Simulation summary

Task: estimate the DD-PBE0 on HSE06 geometries result for substitutional manganese on the indium site in bixbyite indium(III) oxide in Ia-3 (charge 0, spin 2, on the In site with 6 O at a mean 2.19 Å, about C2 symmetry, nucleus: In with 6 O at 2.14 to 2.20 Å, 3.39 Å from the atom with the most spin, mean of 2 alike) (remark: the isotropic part lacks core polarization).
Answer: indium-115 isotropic HFC constant 9.61 MHz and ¹¹⁵In dipolar hyperfine coupling T (A∥ = A_iso + 2T) 0.51 MHz